DFT results

Within HSE06, interstitial O in loosely packed, low-density amorphous InGaZnO4 (5.24 g/cm³) (site whose relaxed geometry at charge 0 is a peroxide anion, cation neighbors In at 2.14 and 2.15 Å for one O, Zn at 2.04 Å and In at 2.28 Å for its partner) (remark: a learned potential made the glass; not checked against measurements, and a related check on crystals missed; the RPA puts such levels lower in energy; one site in one model; includes a lasting rearrangement of the glass) is found to have a (0/2-) thermodynamic transition level below the conduction band edge of 1.19 eV.